{"formula": "a-SiO2, surface OH number density = 4.1 per nm²", "case": "etch step (*O)SiF3 + CF2(g) → SiF3-CF2-*O (CF2 inserting into the Si-O back bond; once the site has reacted with 2 HF), at a site where one Si atom starts bonded to F at 1.56, F at 1.57, F at 1.57, O at 1.60 Å, 1.45 nm² cell", "xc": "transition-state theory on rev-vdW-DF2//r2SCAN+rVV10", "remark": "r2SCAN+rVV10 missed its lab check on barriers; one patch of a glass that a learned potential made; one site of one small amorphous model; the surface is metastable, as it has a lower form", "log10 of the gas-surface reaction rate per open site in s⁻¹ at 1 Torr and 25 °C, gas phase as the initial state": -5.1, "log10 of the gas-surface reaction rate per open site in s⁻¹ at 1 Torr and 250 °C, gas phase as the initial state": -2.6, "log10 of the gas-surface reaction rate per open site in s⁻¹ at 1 Torr and 600 °C, gas phase as the initial state": -1.2, "log10 of the surface reaction rate constant in s⁻¹ at 25 °C, from the adsorbed state": -0.1, "log10 of the surface reaction rate constant in s⁻¹ at 250 °C, from the adsorbed state": 4.5, "log10 of the surface reaction rate constant in s⁻¹ at 600 °C, from the adsorbed state": 6.9}
{"formula": "clean Si(001)-(2×1) under +1.5% biaxial strain", "case": "reaction Ge2H6(g) → GeH3* + GeH3* (dissociative adsorption; the two halves go to facing atoms of two dimer rows) at whichever two nearby dimer atoms give the lowest path (bare Si and bare Si), 2.44 nm² cell", "xc": "transition-state theory on RPBE//r2SCAN+rVV10", "remark": "r2SCAN+rVV10 missed its lab check on barriers; a barrierless path may exist; a spin crossing wasn't calculated; the path was followed in a higher electronic state", "common logarithm of the barrier-crossing frequency per free site, in s⁻¹, from the gas at 1 Torr and 400 °C": -4.1, "common logarithm of the barrier-crossing frequency per free site, in s⁻¹, from the gas at 1 Torr and 600 °C": -2.6, "common logarithm of the barrier-crossing frequency per free site, in s⁻¹, from the gas at 1 Torr and 800 °C": -1.6, "common logarithm of the barrier-crossing frequency per free site, in s⁻¹, from the gas at 1 Torr and 1000 °C": -0.9}
{"formula": "H-covered Si0.5Ge0.5(100) surface (2×1, 1 H on each dimer atom)", "case": "etch step (*Si)Si(OH)3 + H2O(g) → *SiH + Si(OH)4(g) (H2O breaking the last Si-Si back bond; once the site has reacted with 2 H2O), at the Si that starts bonded to O at 1.63, O at 1.64, O at 1.65 and Si at 2.36 Å, whose 2.36 Å bond breaks, 1.22 nm² cell", "xc": "transition-state theory on r2SCAN+rVV10", "remark": "this method missed its lab check on barriers; one random arrangement of the alloy", "log10 of the elementary-step rate per free surface site in s⁻¹ from the gas at p = 1 Torr and T = 25 °C": -16.4, "log10 of the elementary-step rate per free surface site in s⁻¹ from the gas at p = 1 Torr and T = 250 °C": -8.7, "log10 of the elementary-step rate per free surface site in s⁻¹ from the gas at p = 1 Torr and T = 600 °C": -4.6, "log10 k (k in s⁻¹, reaction from the adsorbed state, 25 °C)": -13.3, "log10 k (k in s⁻¹, reaction from the adsorbed state, 250 °C)": -2.7, "log10 k (k in s⁻¹, reaction from the adsorbed state, 600 °C)": 2.9}